Calculated properties

When ErRh2B2C (I4/mmm) is calculated with r²SCAN, the density is 9.30 g/cm³, the energy above competing phases is 15 meV/atom and the states at Fermi level is 0.33 per eV per atom.

We ran GGA-PBEsol on a BiAcLi(11-22) slab (P-6m2, no. 187) and found that its surface energy is 0.8 J/m2.

When AlFeZr (Cmcm, no. 63) is calculated with r²SCAN (remark: the magnetic order is undecided), the largest atomic moment is 2.50 μB, the magnetisation is 0.00 T, the size of the spin polarisation at Fermi level is 0.00 % and the lead of parallel spins over the best other order is -3 meV per magnetic atom.

We ran r²SCAN on GaY4N3 (P63/mmc, no. 194) and found that its bulk modulus is 123 GPa.

We ran r²SCAN on Sc3Tl2Te6 (C2/m, no. 12) and found that its phonon-limited resistivity at 300 K along the best direction in r2SCAN is 45.82 μΩ cm.

We ran r²SCAN+rVV10 on rhombohedral GeSe (R3m) and found that its density is 5.49 g/cm³, its energy above competing phases is 54 meV/atom and its cohesive energy is 3.57 eV/atom. Experiment gives GeSe (Pnma) a cohesive energy of 642 kJ/mol, or 3.33 eV per atom (heats of formation). Experiment gives GeSe (orthorhombic, Pnma) a density of 5.56 g/cm³.

We ran r²SCAN+rVV10 on an antiperovskite Ca3SbN(211) slab and found that its surface energy is 1.2 J/m2.

When Ti3Sn7O20 (Cmmm) is calculated with HSE, the calculated least direct gap is 3.73 eV.

We ran r²SCAN on an Al2MgSi2(10-11) slab (P-3m1, no. 164) and found that its work function is 3.9 eV.

We ran r²SCAN on Au2La (P6/mmm, no. 191) (no spin) and found that its volume is 24 Å³/atom.

When LiH2PO4 (Pna21) is calculated with r²SCAN+rVV10, the formation energy is -2.0 eV/atom. Experimentally, it has a formation enthalpy of -1586.6 kJ/mol (298 K).

We ran r²SCAN on the (21-30) surface of Zr6RuBi2 (P-62m) and found that its surface energy is 1.4 J/m2.

We ran r²SCAN on the (311) surface of MgTe (Fm-3m) (remark: perhaps lowered by a distortion) and found that its surface energy is 0.4 J/m2.

When SnSc3B (Pm-3m, no. 221) is calculated with GGA-PBEsol, the density is 4.50 g/cm³, the energy above competing phases is 26 meV/atom and the states at Fermi level is 0.29 per eV per atom.

When HfScN2 (R-3m, no. 166) is calculated with the Boltzmann equation for a metal (on r²SCAN's electron-phonon coupling, with PBEsol's spin-orbit correction), the mean free path of electrons at 300 K in r2SCAN, with any correction for spin-orbit coupling is 9.7 nm, the phonon-limited resistivity at 300 K is 11.17 μΩ cm, the resistivity at 300 K of a square wire 8 nm wide in r2SCAN, with any correction for spin-orbit coupling is 25.1 μΩ cm, the Drude lifetime of the electrons at 300 K in r2SCAN, with any correction for spin-orbit coupling is 9.6 fs, the ratio of the highest to the lowest resistivity by direction in r2SCAN, with any correction for spin-orbit coupling is 1.01 and the phonon-limited resistivity at 300 K along the best direction in r2SCAN, with any correction for spin-orbit coupling is 11.06 μΩ cm.

When GaAl3As4 (P-43m) is calculated with HSEsol, the calculated least direct gap is 2.00 eV, the calculated band gap with spin-orbit coupling is 1.78 eV, the density is 4.16 g/cm³ and the energy above competing phases is 3 meV/atom. As measured, Ga0.25Al0.75As (alloy, F-43m) has a smallest direct gap of 2.42 eV (300 K, Schottky barrier photoresponse) and a band gap of 2.0 eV (300 K, indirect, Schottky barrier photoresponse).